We ran HSE06 on r²SCAN geometries on an In atom (bonded to 6 O; to 5 O without the defect; 3.84 Å from the defect) at an O vacancy holding one H (charge +1; as H on metal; the missing O was bonded to 1 In and 2 Ga; nearest metals Ga at 1.7 Å, Ga at 2.1 Å, In at 2.5 Å, Ga at 3.0 Å and Zn at 3.6 Å) in amorphous In-Ga-Zn oxide (In:Ga:Zn = 3:2:1) (remark: such values missed their lab check, which had only other elements; a learned potential made the glass) and found that its nuclear quadrupole interaction constant C_Q(¹¹⁵In) is -139 MHz.

We ran r²SCAN+rVV10 on single-layer GaSe-structured AlTe atop a polar single layer of α-In2Se3-structured In2S3 (1×1 on 1×1 supercell, polar layer strained to match, its dipole pointing toward the GaSe-type AlTe on its fourfold side) (remark: not checked against measurements) and found that its highest valence-band energy minus the top-side vacuum energy, at 0.19 of the way from the Γ point to the K point is -5.473 eV, its fraction of the VBM probability density in layer 1 from the bottom is 15 %, its fraction of the VBM probability density in layer 2 from the bottom is 85 %, its E_CBM(Γ) − E_vac (top side) is -4.459 eV, its layer 1 contribution to the CBM (layers counted from the bottom) is 86 % and its layer 2 contribution to the CBM (layers counted from the bottom) is 14 %.

We ran r²SCAN on HSE06 geometries on Re on Si's site in alpha-quartz SiO2 [P3221] (charge +1, spin 1, about C2 symmetry) and found that its total oxygen spin population is 0.64 electrons, its total rhenium spin population is 1.33 electrons and its total silicon spin population is 0.04 electrons.

When the reaction O-H* + Ta(OEt)5 → O-Ta(OEt)4* + EtOH (first ligand exchange) on hydroxylated α-Al2O3(0001) with 15.3 bridging OH per nm² (1.37 nm² surface cell) is calculated with r²SCAN+rVV10 (remark: crowded by its periodic images), the zero-point energy correction to the activation barrier from the adsorbed state is -0.12 eV and the ΔE_ZPE of the TS, referenced to infinitely separated reactants is -0.15 eV.

We ran transition-state theory with Eckart tunneling on PW6B95-D3(BJ)//ωB97X-D3(BJ) on the gas-phase addition reaction of MoO2Br2 with H2S giving MoO(OH)(SH)Br2 (remark: not checked against measurements; may be far slower at low pressure) and found that its log₁₀ of the second-order rate constant (cm³ molecule⁻¹ s⁻¹) in the infinite-pressure limit at 100 °C is -25.0, its log₁₀ of the second-order rate constant (cm³ molecule⁻¹ s⁻¹) in the infinite-pressure limit at 200 °C is -22.8, its log₁₀ of the second-order rate constant (cm³ molecule⁻¹ s⁻¹) in the infinite-pressure limit at 300 °C is -21.2 and its log₁₀ of the second-order rate constant (cm³ molecule⁻¹ s⁻¹) in the infinite-pressure limit at 400 °C is -20.0.

When the product adduct in the gas-phase ligand-exchange reaction of WH2F4 with AlH3 to give WH3F3 and AlH2F (total electron spin 0) is calculated with PW6B95-D3(BJ)//ωB97X-D3(BJ) (remark: not checked against measurements), the 298 K enthalpy referenced to the isolated reactants is -265.1 kJ mol⁻¹.

We ran RPBE//rev-vdW-DF2 on the reaction Al(C2H5)3* → Al(C2H5)2* + C2H5* on Al/Sc-terminated Al3Sc(111) precovered with 3.4 N(CH3)2 per nm² (1.16 nm² surface supercell) (remark: the layer rearranges into a higher form than its reference, and a lower one may exist; it binds differently on the clean surface) and found that its ΔΔE_TS (covered − clean, each vs. gas phase) is 2.55 eV.

We ran r²SCAN+rVV10 on a shorted capacitor of polar (Pca21) Hf0.5Zr0.5O2 (001) between W(110) electrodes (8 cation planes thick, ordered alloy, bcc W strained to fit the film, abrupt single-domain model, polarization counted from cubic fluorite, with Mg in place of all the outermost cations and 1 O removed for each outermost cation at its top interface, polarized away from the top interface, planes counted from the interface that the polarization points away from) (remark: not checked against measurements; the film became distorted at an interface) and found that its out-of-plane polar offset Δz(cation–anion) at cation plane 2 is 0.49 angstrom, its out-of-plane polar offset Δz(cation–anion) at cation plane 3 is 0.26 angstrom, its out-of-plane polar offset Δz(cation–anion) at cation plane 4 is 0.27 angstrom, its out-of-plane polar offset Δz(cation–anion) at cation plane 5 is 0.27 angstrom, its out-of-plane polar offset Δz(cation–anion) at cation plane 6 is 0.28 angstrom and its out-of-plane polar offset Δz(cation–anion) at cation plane 7 is 0.28 angstrom.

We ran ωB97M-V//ωB97X-D3(BJ) on the gas-phase protolysis In(CH3)2Cl + HCl → In(CH3)Cl2 + CH4 and found that its molar reaction enthalpy Δ_rH at T = 298 K is -129.6 kJ mol⁻¹, its Δ_rG(100 °C, 1 bar) is -125.8 kJ mol⁻¹, its Δ_rG(200 °C, 1 bar) is -124.8 kJ mol⁻¹, its Δ_rG(300 °C, 1 bar) is -123.6 kJ mol⁻¹ and its Δ_rG(400 °C, 1 bar) is -122.2 kJ mol⁻¹.

We ran r²SCAN+rVV10 on a neutral Sn atom on Ge's site in clean germanium (001) 2×1 surface under an equibiaxial in-plane strain of −3.0% (surface cell area 1.20 nm²) (remark: this method missed its lab check; includes a rearrangement of the surface) and found that its ΔE(9→3) under a dimer row, negative when favorable is -0.21 eV and its segregation energy from layer 9 to layer 4 (beneath a dimer row), negative if favorable is 0.01 eV.

When an N atom (bonded to H and 2 C, and to Si of the surface) of intact adsorbed HNMe2 on bare β-Si3N4 (10-10) surface (adsorbed at a surface density of 0.76 × 10¹⁴ per cm²) is calculated with r²SCAN on r²SCAN+rVV10 geometries (remark: a bond of the surface opens), the ground-state Bader charge of N is -1.37 e, the Q_Bader of N (final state, incl. core-hole charge) is -1.29 e and the gain in QTAIM electron population of the adsorbate due to the core hole (exaggerates the charge transfer) is 0.15.

We ran rev-vdW-DF2 on an ordered monolayer of the phosphonic acid C7H9O3P (R-PO(OH)2 → RPO3H* + ½ H2, R = benzyl) on Mo(110) (clean surface) (Γ = 4.09 molecules nm⁻², 2/cell) and found that its average number of bonds anchoring the adsorbate to the surface is 3 per molecule and its mean bond length between adsorbate O and surface Mo is 2.25 angstrom.

When a shorted FeCAP made of (001)-oriented Pca21 ZrO2 and (111)-oriented, titanium-terminated TiN electrodes (8 cation planes thick, rock-salt TiN strained to fit the film, abrupt single-domain model, polarization counted from cubic fluorite, with 1/2 H added for each outermost cation at its top interface, at the bottom electrode) is calculated with PBEsol on r²SCAN+rVV10 geometries (remark: the same calculation in r2SCAN+rVV10 missed its lab check; a band edge is near the Fermi level in r2SCAN+rVV10, so carriers may spill into the film; electrons in the film probably pin an interface's barrier; includes any change in the interface's bonding), the ΔΦ_B for electrons (P away from electrode − P toward electrode) is 0.51 eV.

We ran GGA-PBEsol on C diffusion along the Σ13 (31-40)[0001] symmetric tilt grain boundary in hcp Ru (remark: the same calculation in r2SCAN missed its lab check) and found that its energy of substitutional C above the most favourable C configuration there is 1.06 eV and its relative stability of the C interstitial (energy above the lowest-energy C state there) is 0.00 eV.

We ran harmonic transition-state theory on rev-vdW-DF2 on the reaction TaCp(CO)3* → Ta(CO)3* + (Cp)* on N-terminated ε-TaN(10-11) (remark: this method missed its lab check on barriers) and found that its log10 of the forward rate coefficient in s⁻¹ at 200 °C is 11.2, its log10 of the forward rate coefficient in s⁻¹ at 300 °C is 11.8, its log10 of the forward rate coefficient in s⁻¹ at 400 °C is 12.2 and its base-10 logarithm of the per-site reverse rate constant in s⁻¹ at 300 °C and unit coverages is 8.4.

We ran HSE06 ΔSCF on HSE06+D3(BJ) geometries on a W atom (bonded to 1 H at 1.86 Å and 5 Se at 2.47 to 2.57 Å; bonded to the added H; 3.2 Å into the monolayer WSe2 from the other interface) at a Se vacancy with added 2 H (charge 0; 2.0 Å into the monolayer WSe2 from the interface) in a stack of a-HfO2/1L-WSe2 heterostructure (remark: atoms' shifts narrowly missed their lab check; one small model of the interface) and found that its W 4f core-level shift relative to the same atom in the defect-free structure is 0.10 eV.

When a surface Ga atom (bonded to 2 As, and to O of the adsorbate; 1.1 Å below the adsorbate-free surface's top heavy atom) beside reacted O3 (split into O2 (on As and Ga) and O (on As and Ga)) on clean In0.5Ga0.5As(110) surface (adsorbed at a surface density of 0.69 × 10¹⁴ per cm²) is calculated with r²SCAN ΔSCF on r²SCAN+rVV10 geometries (remark: its lab check passed, but had no case like this; the alloy is an ordered stand-in; its calibration, in a metal, may not carry over; other products may be lower), the Ga 2p3/2 BE (vs. E_vac of the adsorbate-free surface, one-point calibration to experiment) is 1122.26 eV.

When a Zn atom (neighbours O at 1.94, 1.98 and 1.99 Å; H at 1.67 Å; nearest metal Zn at 2.98 Å; 1.67 Å from the defect) at an O vacancy holding one H (charge -1; as H on metal; the missing O was bonded to 3 In and 1 Zn; nearest metals In at 2.2 Å, In at 2.2 Å, Zn at 2.3 Å, In at 2.3 Å and In at 3.1 Å) in amorphous In-Zn oxide (In:Zn = 1:2) is calculated with LAK ΔSCF on r²SCAN geometries (remark: not checked against measurements; a learned potential made the glass; it may ionize in a larger cell; metals trap two of the electrons, and in HSE06 such forms are almost never as stable as charge +1; without the cell's charged background, about 0.2 eV higher per unit of positive charge), the E_B(Zn 2p) − ⟨E_B(Zn 2p, defect-free film)⟩ is -0.07 eV.

When an O atom (bonded to 1 In and 2 Ga; 3.97 Å from the defect) at interstitial H (charge +1; as a hydroxyl; nearest metals Ga at 2.3 Å, Ga at 2.5 Å, In at 2.7 Å, In at 2.8 Å and Ga at 3.3 Å) in non-crystalline In-Ga oxide of metal composition In:Ga = 1:1 is calculated with LAK on r²SCAN geometries (remark: such values missed their lab check; a learned potential made the glass; includes a lasting rearrangement of the glass), the ¹⁷O quadrupolar coupling constant C_Q is 5.04 MHz.

We ran r²SCAN+rVV10 on r²SCAN geometries on the recoil ejection of N from the surface of TiN(111), with a full layer of O in the places of the next N (N sitting 2.18 Å below the top atom, 6-fold coordinated to substrate Ti, kicked straight out along the normal, lateral cell area 0.93 nm², 0 K) (remark: not checked against measurements) and found that its vertical dissociation energy for removing a neutral nitrogen atom at fixed geometry is 8.33 eV.

When the etch step (*Ge)Ge(OH)3 + H(g) → *Ge• + GeH(OH)3(g) (H• breaking the last Ge-Ge back bond) on Ge(111) with a full layer of H, one on each top Ge atom (surface unit cell of 1.25 nm²) is calculated with HSE06-D3(BJ)//r²SCAN+rVV10 with a CCSD(T) cluster correction (remark: not checked against measurements), the overall reaction energy, separated reactants to separated products is -0.76 eV, the energy of the adsorbed products relative to the separated reactants, before desorption is -1.12 eV and the desorption energy of the product molecule is 0.37 eV.

We ran HSE06 on r²SCAN geometries on a knocked-on antimony atom in Sb2Te3 (tetradymite, 140-atom cell, T = 0 K, lattice relaxed with r2SCAN+rVV10, knock-on atom with 6 Te neighbours, launched along [-0.38 -0.62 1 0.15], 31° from pointing straight at a bonded neighbour, 1.5 Å miss distance from the Te atom 2.6 Å ahead, one MD trajectory, recoil energy 7.57 eV) (remark: not checked against measurements) and found that its highest potential energy of any trajectory frame, referenced to the ideal crystal is 5.25 eV.

When the reaction SiHCl3* → SiHCl2* + Cl* on Si-terminated TaSi2(10-12) precovered with 6.5 I per nm² (1.53 nm² cell) is calculated with rev-vdW-DF2 (remark: not checked against measurements; the surface itself rearranges; an adsorbed state may be short-lived; the layer rearranges into a higher form than its reference, and a lower one may exist; the search may have missed a lower arrangement of the layer), the reaction energy with each species adsorbed separately is 1.13 eV.

When a free-standing 1.28 nm thick (100) film of NiSi [Pnma] (20 atomic layers, both faces Si-terminated and cut 0.87 Å above the next Ni layer, with 5.4 N atoms/nm² adsorbed in an ordered layer on the top face) is calculated with r²SCAN (remark: partly reconstructed from the ideal cut; magnetic here, unlike the bulk, perhaps spuriously), the separation of atomic planes 1 and 2 from the top after relaxation is 1.340 angstrom, the separation of atomic planes 2 and 3 from the top after relaxation is 0.196 angstrom and the separation of atomic planes 3 and 4 from the top after relaxation is 0.850 angstrom.